A Br atom (bonded to Zr; accepting 2 H bonds from O; one of 4 alike) of intact adsorbed ZrBr4 on hydroxylated α-Al2O3(0001), with 15.3 bridging OH per nm² (coverage 0.73 per nm²) was studied in r2SCAN on r2SCAN+rVV10 geometries, where its Bader atomic charge q(Br) in the electronic ground state equals -0.62 e, its QTAIM charge of Br in the presence of the core hole, including the hole's charge equals 0.06 e, its adsorbate's uptake of Bader electrons in response to core ionisation (overstates the charge transfer) equals 0.17 and its spread of the Br 3d5/2 initial-state shifts across like atoms (highest minus lowest) equals 0.11 eV.

A Br atom (bonded to 3 Mo of the surface) of reacted HBr (split into Br (on Mo) and H (on Mo)) on Mo(110), with half a layer of O in threefold hollows (2×1) (coverage 0.89 per nm²) was studied in r2SCAN on r2SCAN+rVV10 geometries (remark: other products may be lower), where its Bader atomic charge q(Br) in the electronic ground state equals -0.43 e, its QTAIM charge of Br in the presence of the core hole, including the hole's charge equals 0.03 e and its adsorbate's uptake of Bader electrons in response to core ionisation (overstates the charge transfer) equals 0.54.

Within r2SCAN on r2SCAN+rVV10 geometries, a Br atom (in Br3Hf; bonded to Hf; accepting an H bond from N; one of 2 alike) of reacted HfBr4 (split into Br3Hf (on N) and Br (on Si)) on a-Si3N4 surface at coverages of 4.3 nm⁻² for NH2 and 4.3 nm⁻² for NH (adsorbate coverage of 0.86 per nm²) (remark: one small patch, and a learned potential made the glass; the surface is metastable, as it has a lower form; other products may be lower) is found to have a Bader atomic charge q(Br) in the electronic ground state of -0.59 e, a QTAIM charge of Br in the presence of the core hole, including the hole's charge of 0.10 e, an adsorbate's uptake of Bader electrons in response to core ionisation (overstates the charge transfer) of 0.19 and a spread of the Br 3d5/2 initial-state shifts across like atoms (highest minus lowest) of 0.17 eV.

A Br atom (in Br3Hf; bonded to Hf; one of 3 alike) of the adsorbed product of the step Si-H* + HfBr4 → Si-HfBr3* + HBr on silicon (100) surface in the 2×1 reconstruction with one hydrogen atom bonded to each dimer atom (adsorbate coverage of 0.85 per nm²) was studied in r2SCAN on r2SCAN+rVV10 geometries (remark: the product may have lower forms), where its Bader atomic charge q(Br) in the electronic ground state equals -0.55 e, its QTAIM charge of Br in the presence of the core hole, including the hole's charge equals 0.12 e, its adsorbate's uptake of Bader electrons in response to core ionisation (overstates the charge transfer) equals 0.28 and its spread of the Br 3d5/2 initial-state shifts across like atoms (highest minus lowest) equals 0.08 eV.

A Br atom (bonded to 2 Ru of the surface) of adsorbed atomic Br on clean RuAl(110) surface (adsorbate coverage of 1.00 per nm²) was studied in r2SCAN on r2SCAN+rVV10 geometries, where its Bader atomic charge q(Br) in the electronic ground state equals -0.42 e, its QTAIM charge of Br in the presence of the core hole, including the hole's charge equals 0.00 e and its adsorbate's uptake of Bader electrons in response to core ionisation (overstates the charge transfer) equals 0.58.

Within r2SCAN on r2SCAN+rVV10 geometries, a Br atom (bonded to H, and to Ir of the surface; donating an H bond to O) of intact adsorbed HBr on Ir(111), with a quarter layer of O in fcc hollows (2×2) (coverage 0.98 per nm²) (remark: at best metastable, as a reacted form is lower) is found to have a Bader atomic charge q(Br) in the electronic ground state of -0.07 e, a QTAIM charge of Br in the presence of the core hole, including the hole's charge of 0.27 e and an adsorbate's uptake of Bader electrons in response to core ionisation (overstates the charge transfer) of 0.49.

A Br atom (bonded to Ti, and to 2 Cu of the surface; one of 2 alike) of intact adsorbed TiBr4 on clean Cu(111) (adsorbate coverage of 1.14 per nm²) was studied in r2SCAN on r2SCAN+rVV10 geometries, where its Bader atomic charge q(Br) in the electronic ground state equals -0.53 e, its QTAIM charge of Br in the presence of the core hole, including the hole's charge equals -0.02 e and its adsorbate's uptake of Bader electrons in response to core ionisation (overstates the charge transfer) equals 0.65.

Within r2SCAN on r2SCAN+rVV10 geometries, a Br atom (bonded to Ta of the surface) of reacted HBr (split into Br (on Ta) and H (on Ta)) on clean cubic TaN(100) in a distorted geometry (adsorbate coverage of 0.65 per nm²) (remark: the thin slab distorts; the surface is metastable, as it has a lower form; other products may be lower) is found to have a Bader atomic charge q(Br) in the electronic ground state of -0.63 e, a QTAIM charge of Br in the presence of the core hole, including the hole's charge of 0.01 e and an adsorbate's uptake of Bader electrons in response to core ionisation (overstates the charge transfer) of 0.36.